1. β-ZrF$_{4}$(100) surface, ligand transfer F* + B(CH3)3 → CH3* + BF(CH3)2, which hands CH3 to a top Zr atom (originally bonded to 6 F), surface unit cell of 1.54 nm²: r2SCAN+rVV10 new C–Zr bond length in the product 2.17 Å